{"compound": "NbRhGe", "space_group": "F-43m", "system": "Al_Ge defect", "method": "r²SCAN with HSE06 band edges", "(0/-) defect level above the top of the valence band [eV]": 0.01, "(0/-) defect level below the bottom of the conduction band [eV]": 1.34}
{"compound": "Al2SiTe", "space_group": "I-42d", "system": "H_i defect", "method": "r²SCAN+rVV10 with HSE06 band edges", "(+/-) defect level above the top of the valence band [eV]": 0.77, "(+/-) defect level below the bottom of the conduction band [eV]": 0.82}
{"compound": "Ge3O4", "space_group": "P4_2/mbc", "system": "Cl_O defect, Wyckoff position 8g (0.33, 0.83, 0.25)", "method": "r²SCAN with HSE06 band edges", "(+/0) defect level above the top of the valence band [eV]": 2.21, "(+/0) defect level below the bottom of the conduction band [eV]": 0.96, "(0/-) defect level above the top of the valence band [eV]": 2.49, "(0/-) defect level below the bottom of the conduction band [eV]": 0.69}
{"compound": "ThOSe", "space_group": "P4/nmm", "system": "Se vacancy", "method": "r²SCAN with HSE06 band edges", "remark": "further charges may be stable", "(2+/+) defect level above the top of the valence band [eV]": 1.52, "(2+/+) defect level below the bottom of the conduction band [eV]": 0.09}
{"compound": "Mg3WO6", "space_group": "R-3", "system": "C_O defect, on the 18f position with (x, y, z) = (0.02, 0.19, 0.89)", "method": "r²SCAN with HSE06 band edges", "remark": "further charges may be stable", "(4+/+) defect level above the top of the valence band [eV]": 2.91, "(4+/+) defect level below the bottom of the conduction band [eV]": 1.89, "(+/2-) defect level above the top of the valence band [eV]": 3.38, "(+/2-) defect level below the bottom of the conduction band [eV]": 1.43}
{"compound": "SrTiO3", "space_group": "R-3c", "system": "Ti vacancy", "method": "r²SCAN with HSE06 band edges", "remark": "further charges may be stable; By its imaginary polar vibration the perfect crystal would distort at 0 K, and these numbers are for the undistorted form", "(2+/+) defect level above the top of the valence band [eV]": 0.90, "(2+/+) defect level below the bottom of the conduction band [eV]": 2.50, "(+/4-) defect level above the top of the valence band [eV]": 1.09, "(+/4-) defect level below the bottom of the conduction band [eV]": 2.31}
{"compound": "In2AlN3", "space_group": "Cmc2_1", "system": "V_N defect, at (0.15, 0.18, 0.6) on the 8b Wyckoff position", "method": "r²SCAN with HSE06 band edges", "(3+/2+) defect level above the top of the valence band [eV]": 0.34, "(3+/2+) defect level below the bottom of the conduction band [eV]": 1.73, "(2+/+) defect level above the top of the valence band [eV]": 0.44, "(2+/+) defect level below the bottom of the conduction band [eV]": 1.62, "(+/0) defect level above the top of the valence band [eV]": 2.04, "(+/0) defect level below the bottom of the conduction band [eV]": 0.02}
{"compound": "AgBSe2", "space_group": "I-42d", "system": "interstitial H", "method": "DD-RSH-CAM", "(+/-) defect level above the top of the valence band [eV]": 0.96, "(+/-) defect level below the bottom of the conduction band [eV]": 1.87}
{"compound": "Tb3ONSe2", "space_group": "C2/m", "system": "C_N defect", "method": "r²SCAN with HSE06 band edges", "remark": "4f levels left out", "(0/-) defect level above the top of the valence band [eV]": 1.56, "(0/-) defect level below the bottom of the conduction band [eV]": 1.38}
{"compound": "Au3ScO6", "space_group": "P-1", "system": "Cl on O's site, site 2i at 0.24 0.69 0.15", "method": "DD-RSH-CAM", "(+/0) defect level above the top of the valence band [eV]": 2.21, "(+/0) defect level below the bottom of the conduction band [eV]": 1.15, "(0/-) defect level above the top of the valence band [eV]": 3.28, "(0/-) defect level below the bottom of the conduction band [eV]": 0.08}
{"compound": "LiTa3O8", "space_group": "C2/c", "system": "O vacancy, site 8f at 0.15 0.05 0.06", "method": "DD-RSH-CAM", "remark": "further charges may be stable", "(2+/+) defect level above the top of the valence band [eV]": 4.72, "(2+/+) defect level below the bottom of the conduction band [eV]": 1.49, "(+/0) defect level above the top of the valence band [eV]": 4.80, "(+/0) defect level below the bottom of the conduction band [eV]": 1.41}
{"compound": "ordered Hg0.5Cd0.5S", "space_group": "Pmn2_1", "system": "Hg_Cd defect", "method": "HSE06 hybrid DFT", "(2+/0) defect level above the top of the valence band [eV]": 0.01, "(2+/0) defect level below the bottom of the conduction band [eV]": 1.23}